Relaxed structures from a DFT study of the reaction Si* + NbF5(g) → [1 Nb in Si's place, with 1 F adsorbed]* + SiF4(g) at a top Si atom (originally bonded to 4 O) on amorphous SiO2 with 1.4 free OH per nm²

They can include metastable forms and reference structures, such as a clean host or a free molecule. Learned potentials proposed many of the starting structures, and made any amorphous part.

A slab (FH8NbO58Si28), relaxed in r2SCAN+rVV10 with the first 34 atoms held:
96
Lattice="12.0481 0 0 -0.1842 12.0409 0 0 0 30" pbc="T T F"
H 6.495 8.504 6
H 1.397 2.37 6.221
H 5.891 4.253 6.189
H 11.44 11.547 6.235
O 0.269 11.591 6.618
O 0.771 2.226 6.933
O 8.161 3.645 7.092
H 10.633 4.226 7.212
Si 6.606 3.958 7.436
Si 6.571 8.685 7.449
Si 0.771 0.764 7.654
O 7.192 10.182 7.744
H 2.94 4.14 7.884
Si 9.444 3.98 8.027
O 5.941 2.668 8.148
O 7.549 7.546 8.092
O 5.076 8.57 8.086
O 2.237 0.405 8.21
O 6.488 5.182 8.481
O 9.145 0.083 8.704
O 11.695 0.874 8.784
O 9.067 5.368 8.81
O 3.884 10.753 8.875
O 9.703 2.679 8.951
Si 7.654 6.183 8.968
Si 7.948 10.878 9.001
Si 3.326 0.06 9.346
Si 10.2 1.178 9.301
Si 4.285 9.267 9.312
O 8.806 9.659 9.647
O 2.968 8.441 9.835
O 6.863 11.426 10.101
O 5.329 9.28 10.562
O 2.308 11.819 10.685
Si 3.056 4.291 9.369
O 3.116 5.885 9.53
O 4.474 1.137 9.641
Si 5.376 2.457 9.628
O 4.425 3.691 10.028
O 1.827 3.658 10.234
O 6.715 2.352 10.534
O 7.332 6.413 10.534
Si 2.857 7.037 10.606
O 10.401 1.082 10.879
O 1.397 6.779 11.277
Si 9.123 9.452 11.26
O 9.125 3.196 11.633
O 10.572 10.045 11.649
O 4.087 7.113 11.67
Si 7.066 11.541 11.7
Si 7.706 2.451 11.779
O 11.791 3.221 11.762
Si 1.36 3.358 11.768
O 8.976 7.926 11.781
Si 10.485 2.308 11.945
Si 7.651 6.992 12.011
Si 5.012 8.43 11.95
O 7.989 10.29 12.076
Si 2.004 0.303 12.151
O 8.16 0.853 12.162
O 2.025 1.944 12.239
O 0.299 11.86 12.44
O 6.422 7.923 12.525
O 5.761 11.815 12.607
O 1.726 4.656 12.721
Si 1.199 6.22 12.8
O 4.216 9.403 12.944
Si 11.286 10.738 12.946
O 6.878 3 13.009
O 7.83 5.818 13.104
O 2.823 11.695 13.247
O 10.376 1.603 13.361
O 11.76 6.177 13.488
O 0.138 9.571 13.644
O 1.937 7.405 13.651
Si 9.159 0.57 13.939
O 10.07 11.311 13.909
Si 3.586 10.463 13.986
Si 6.018 12.015 14.261
O 7.609 11.644 14.394
Si 1.246 8.671 14.453
Si 7.153 2.637 14.579
Si 7.879 5.519 14.724
O 8.561 1.877 14.823
O 6 1.495 14.851
O 2.479 9.652 14.874
O 4.832 11.074 14.864
O 9.48 5.468 15.043
O 7.173 4.121 15.217
Nb 11.014 6.587 15.206
O 9.742 8.03 15.236
H 10.087 8.93 15.288
O 7.142 6.682 15.562
H 7.628 7.515 15.59
O 0.354 7.929 15.58
F 11.595 5.651 16.697

A slab (FH8NbO58Si28), relaxed in r2SCAN+rVV10 with the first 34 atoms held:
96
Lattice="12.0481 0 0 -0.1842 12.0409 0 0 0 30" pbc="T T F"
H 6.495 8.504 6
H 1.397 2.37 6.221
H 5.891 4.253 6.189
H 11.44 11.547 6.235
O 0.269 11.591 6.618
O 0.771 2.226 6.933
O 8.161 3.645 7.092
H 10.633 4.226 7.212
Si 6.606 3.958 7.436
Si 6.571 8.685 7.449
Si 0.771 0.764 7.654
O 7.192 10.182 7.744
H 2.94 4.14 7.884
Si 9.444 3.98 8.027
O 5.941 2.668 8.148
O 7.549 7.546 8.092
O 5.076 8.57 8.086
O 2.237 0.405 8.21
O 6.488 5.182 8.481
O 9.145 0.083 8.704
O 11.695 0.874 8.784
O 9.067 5.368 8.81
O 3.884 10.753 8.875
O 9.703 2.679 8.951
Si 7.654 6.183 8.968
Si 7.948 10.878 9.001
Si 3.326 0.06 9.346
Si 10.2 1.178 9.301
Si 4.285 9.267 9.312
O 8.806 9.659 9.647
O 2.968 8.441 9.835
O 6.863 11.426 10.101
O 5.329 9.28 10.562
O 2.308 11.819 10.685
Si 2.972 4.306 9.362
O 3.038 5.899 9.533
O 4.476 1.147 9.649
Si 5.334 2.508 9.629
O 4.334 3.707 10.001
O 1.744 3.679 10.239
O 7.343 6.419 10.536
O 6.595 2.619 10.628
Si 2.84 7.05 10.62
O 10.48 1.102 10.872
O 1.395 6.826 11.33
Si 9.116 9.493 11.288
O 9.148 3.248 11.546
Si 7.728 2.49 11.744
O 4.092 7.12 11.665
Si 7.089 11.604 11.677
Si 1.348 3.372 11.794
O 8.976 7.954 11.798
O 10.536 10.098 11.783
O 8.139 0.917 11.85
Si 10.454 2.325 11.927
O 11.786 3.22 11.882
Si 5.032 8.427 11.944
Si 7.678 6.986 12.008
O 7.96 10.314 12.083
Si 2.034 0.315 12.161
O 2.049 1.958 12.232
O 6.424 7.877 12.55
O 0.341 11.867 12.51
O 5.81 11.894 12.633
O 1.745 4.675 12.733
Si 1.237 6.247 12.851
O 4.294 9.419 12.963
O 7.875 5.794 13.091
Si 11.354 10.732 13.056
O 7.165 2.912 13.166
O 2.892 11.72 13.238
O 10.231 1.627 13.346
O 11.822 6.249 13.572
O 2.045 7.401 13.691
O 0.248 9.546 13.651
Si 3.671 10.503 13.986
O 10.267 11.364 14.146
Si 9.338 0.559 14.224
Si 6.288 0.03 14.263
O 7.722 11.714 14.311
Si 1.361 8.679 14.483
Si 7.383 2.591 14.742
Si 8.036 5.493 14.699
O 2.584 9.683 14.889
O 4.925 11.115 14.864
O 6.164 1.502 14.975
O 9.608 5.487 15.038
O 8.744 1.796 15.199
H 6.605 7.179 15.161
O 7.362 4.118 15.3
Nb 11.118 6.669 15.326
O 7.41 6.778 15.501
O 9.898 8.089 15.481
O 0.514 7.943 15.646
H 8.944 7.885 15.551
F 11.619 5.697 16.826

A slab (FH8NbO58Si28), relaxed in r2SCAN+rVV10 with the first 34 atoms held:
96
Lattice="12.0481 0 0 -0.1842 12.0409 0 0 0 30" pbc="T T F"
H 6.495 8.504 6
H 1.397 2.37 6.221
H 5.891 4.253 6.189
H 11.44 11.547 6.235
O 0.269 11.591 6.618
O 0.771 2.226 6.933
O 8.161 3.645 7.092
H 10.633 4.226 7.212
Si 6.606 3.958 7.436
Si 6.571 8.685 7.449
Si 0.771 0.764 7.654
O 7.192 10.182 7.744
H 2.94 4.14 7.884
Si 9.444 3.98 8.027
O 5.941 2.668 8.148
O 7.549 7.546 8.092
O 5.076 8.57 8.086
O 2.237 0.405 8.21
O 6.488 5.182 8.481
O 9.145 0.083 8.704
O 11.695 0.874 8.784
O 9.067 5.368 8.81
O 3.884 10.753 8.875
O 9.703 2.679 8.951
Si 7.654 6.183 8.968
Si 7.948 10.878 9.001
Si 3.326 0.06 9.346
Si 10.2 1.178 9.301
Si 4.285 9.267 9.312
O 8.806 9.659 9.647
O 2.968 8.441 9.835
O 6.863 11.426 10.101
O 5.329 9.28 10.562
O 2.308 11.819 10.685
Si 2.972 4.305 9.365
O 3.026 5.897 9.541
Si 5.337 2.508 9.631
O 4.476 1.148 9.651
O 4.337 3.708 10.002
O 1.746 3.673 10.242
O 7.36 6.409 10.542
O 6.602 2.612 10.63
Si 2.84 7.053 10.627
O 10.475 1.089 10.87
O 1.399 6.83 11.349
Si 9.124 9.484 11.281
O 9.156 3.231 11.576
O 4.093 7.118 11.667
Si 7.094 11.593 11.677
Si 7.726 2.485 11.756
Si 1.353 3.364 11.798
O 8.992 7.948 11.789
O 10.552 10.097 11.757
O 8.135 0.911 11.872
Si 10.461 2.3 11.935
O 11.792 3.196 11.892
Si 5.034 8.427 11.946
Si 7.679 6.996 12.016
O 7.986 10.32 12.081
Si 2.048 0.316 12.163
O 2.065 1.958 12.238
O 6.438 7.91 12.518
O 0.347 11.879 12.504
O 5.82 11.867 12.643
O 1.742 4.666 12.739
Si 1.24 6.237 12.863
O 4.271 9.418 12.95
Si 11.372 10.729 13.022
O 7.861 5.822 13.12
O 7.153 2.909 13.174
O 2.893 11.719 13.247
O 10.265 1.562 13.34
O 11.819 6.227 13.587
O 0.261 9.543 13.623
O 2.036 7.383 13.721
Si 3.672 10.493 13.988
Si 9.344 0.518 14.215
O 10.278 11.305 14.155
O 7.735 11.671 14.326
Si 6.117 12.036 14.272
Si 1.361 8.678 14.487
Si 7.398 2.566 14.743
Si 7.915 5.526 14.733
O 2.578 9.684 14.895
O 4.924 11.098 14.871
O 6.188 1.468 14.982
O 9.492 5.633 15.106
O 8.765 1.766 15.178
O 9.864 8.221 15.193
H 10.185 9.131 15.243
O 7.39 4.073 15.33
Nb 11.041 6.742 15.27
O 7 6.663 15.427
O 0.468 7.993 15.643
H 6.699 6.511 16.323
F 11.493 5.886 16.859
